Computed values

MnCo (Pm-3m)
functional: DFT-r2SCAN
bare Drude plasma energy: 5.62 eV
lowest plasmon energy: 7.91 eV
percentage of solar radiation absorbed by an opaque slab: 43 %
T_lum (film thickness 10 nm): 24 %
average interband ε₂ between 800 and 2500 nm: 21

CHf3Zn3 (Fd-3m, No. 227)
functional: DFT-r2SCAN
bare Drude plasma energy: 1.93 eV
lowest plasmon energy: 16.06 eV
Q_LSP (−ε′/ε″) at 633 nm: 0.02
percentage of solar radiation absorbed by an opaque slab: 46 %
T_lum (film thickness 10 nm): 26 %
average interband ε₂ between 800 and 2500 nm: 38

MgCu4Sb2 (P42/mnm)
functional: DFT-r2SCAN
bare Drude plasma energy: 3.72 eV
lowest bare plasma energy over all polarisations: 3.07 eV
lowest plasmon energy: 15.09 eV
percentage of solar radiation absorbed by an opaque slab: 43 %
T_lum (film thickness 10 nm): 18 %
hyperbolic spectral bandwidth Δ(ħω): 0.00 eV

MgCu2-type Pt2Y
functional: DFT-r2SCAN
bare Drude plasma energy: 3.73 eV
lowest plasmon energy: 12.03 eV
percentage of solar radiation absorbed by an opaque slab: 40 %
T_lum (film thickness 10 nm): 12 %
average interband ε₂ between 800 and 2500 nm: 40

ScMg8Pt6 (R-3)
functional: DFT-r2SCAN
bare Drude plasma energy: 4.20 eV
Q_LSP (−ε′/ε″) at 633 nm: 0.34
percentage of solar radiation absorbed by an opaque slab: 36 %
T_lum (film thickness 10 nm): 31 %
hyperbolic spectral bandwidth Δ(ħω): 0.00 eV
average interband ε₂ between 800 and 2500 nm: 37

Ge2Ni3 (R-3m, No. 166)
functional: DFT-r2SCAN
bare Drude plasma energy: 2.67 eV
lowest bare plasma energy over all polarisations: 2.51 eV
lowest plasmon energy: 18.71 eV
Q_LSP (−ε′/ε″) at 633 nm: 0.56
percentage of solar radiation absorbed by an opaque slab: 39 %
T_lum (film thickness 10 nm): 28 %

BaCrCoP2 (I-4m2)
functional: DFT-r2SCAN
bare Drude plasma energy: 2.00 eV
lowest bare plasma energy over all polarisations: 1.23 eV
lowest plasmon energy: 12.86 eV
percentage of solar radiation absorbed by an opaque slab: 60 %
T_lum (film thickness 10 nm): 36 %
hyperbolic spectral bandwidth Δ(ħω): 0.00 eV

Al7Ca3Pd4 (C2/m, No. 12)
functional: DFT-r2SCAN
bare Drude plasma energy: 4.05 eV
lowest bare plasma energy over all polarisations: 2.73 eV
lowest plasmon energy: 13.54 eV
Q_LSP (−ε′/ε″) at 633 nm: 0.63
percentage of solar radiation absorbed by an opaque slab: 32 %
T_lum (film thickness 10 nm): 27 %

La2IrSi2 (C2/m)
functional: DFT-r2SCAN
bare Drude plasma energy: 2.49 eV
lowest bare plasma energy over all polarisations: 1.91 eV
lowest plasmon energy: 14.10 eV
percentage of solar radiation absorbed by an opaque slab: 50 %
T_lum (film thickness 10 nm): 32 %
hyperbolic spectral bandwidth Δ(ħω): 0.00 eV

ordered Ba0.5Ca0.5Pd5 (Pmmm, No. 47)
functional: DFT-r2SCAN
bare Drude plasma energy: 4.16 eV
lowest bare plasma energy over all polarisations: 3.69 eV
lowest plasmon energy: 7.55 eV
Q_LSP (−ε′/ε″) at 633 nm: 0.46
percentage of solar radiation absorbed by an opaque slab: 36 %
T_lum (film thickness 10 nm): 28 %

Ba2SrLaSe4 (P2/m)
functional: r2SCAN+rVV10
bare Drude plasma energy: 2.99 eV
lowest bare plasma energy over all polarisations: 2.82 eV
lowest plasmon energy: 1.25 eV
interband transition threshold: 0.69 eV
width of the transparency window above the plasmon: 0.15 eV
percentage of solar radiation absorbed by an opaque slab: 74 %

AgBa2Ga (R3m, No. 160)
functional: r2SCAN+rVV10
bare Drude plasma energy: 2.34 eV
lowest bare plasma energy over all polarisations: 2.04 eV
lowest plasmon energy: 7.50 eV
Q_LSP (−ε′/ε″) at 633 nm: 0.81
percentage of solar radiation absorbed by an opaque slab: 42 %
T_lum (film thickness 10 nm): 51 %